DFT results

[PBE0-D3(BJ)] gaseous HfH3: permanent electric dipole moment = 0.67 D, HOMO eigenvalue = -5.43 eV, calculated H-L gap = 3.48 eV, ZPE = 39.3 kJ mol⁻¹, standard molar entropy S°_m(298 K) = 249 J/(mol K), harmonic frequency of the strongest IR band = 1674 cm-1
[PBE0-D3(BJ)] gaseous GeCl2: permanent electric dipole moment = 2.10 D, HOMO eigenvalue = -8.22 eV, calculated H-L gap = 5.13 eV, ZPE = 5.6 kJ mol⁻¹, standard molar entropy S°_m(298 K) = 296 J/(mol K), harmonic frequency of the strongest IR band = 380 cm-1
[scalar-relativistic r2SCAN] isolated Al⁰–Si⁰ atom pair, lowest electronic state found, positive if the Si end is positive: dipole moment μ at an interatomic distance of 1.5 Å = -1.13 D, dipole moment μ at an interatomic distance of 1.6 Å = -1.33 D, dipole moment μ at an interatomic distance of 1.8 Å = -1.61 D, dipole moment μ at an interatomic distance of 2 Å = -0.87 D, dipole moment μ at an interatomic distance of 2.2 Å = -1.03 D
[scalar-relativistic r2SCAN] isolated In⁰–Re⁰ atom pair, lowest electronic state found, positive if the Re end is positive: dipole moment μ at an interatomic distance of 0.9 Å = 1.53 D, dipole moment μ at an interatomic distance of 1 Å = 2.04 D, dipole moment μ at an interatomic distance of 1.1 Å = 2.26 D, dipole moment μ at an interatomic distance of 1.2 Å = 1.92 D, dipole moment μ at an interatomic distance of 1.3 Å = 3.62 D, dipole moment μ at an interatomic distance of 1.4 Å = 2.08 D
[rev-vdW-DF2] gaseous AlC14H33O4Si, the monomer of Al2(C12H27O4Si)2(Me)4 (C12H27O4Si has SMILES CC(C)(C)O[Si]([O-])(OC(C)(C)C)OC(C)(C)C), from the crystal with space group Pnn2, 2 formula units per primitive cell: dipole moment magnitude = 3.70 D
[scalar-relativistic r2SCAN] isolated Zr⁰–Cs⁰ atom pair, lowest electronic state found, positive if the Cs end is positive: dipole moment μ at an interatomic distance of 1.4 Å = -0.01 D, dipole moment μ at an interatomic distance of 1.5 Å = -0.01 D, dipole moment μ at an interatomic distance of 1.6 Å = 0.14 D, dipole moment μ at an interatomic distance of 1.8 Å = 0.70 D, dipole moment μ at an interatomic distance of 2 Å = 1.65 D, dipole moment μ at an interatomic distance of 2.2 Å = 2.99 D
[scalar-relativistic r2SCAN] an isolated pair of neutral Zr and Au atoms, lowest electronic state found, positive if the Au end is positive: dipole moment μ at an interatomic distance of 0.8 Å = -5.87 D, dipole moment μ at an interatomic distance of 0.9 Å = -2.53 D, dipole moment μ at an interatomic distance of 1 Å = -3.20 D, dipole moment μ at an interatomic distance of 1.1 Å = -4.34 D, dipole moment μ at an interatomic distance of 1.2 Å = -5.49 D, dipole moment μ at an interatomic distance of 1.3 Å = -6.14 D
[scalar-relativistic r2SCAN] isolated K⁰–Ni⁰ atom pair, lowest electronic state found, positive if the Ni end is positive: dipole moment μ at an interatomic distance of 1.1 Å = -2.52 D, dipole moment μ at an interatomic distance of 1.2 Å = -3.17 D, dipole moment μ at an interatomic distance of 1.3 Å = -3.77 D, dipole moment μ at an interatomic distance of 1.4 Å = -4.28 D, dipole moment μ at an interatomic distance of 1.5 Å = -4.70 D, dipole moment μ at an interatomic distance of 1.6 Å = -5.04 D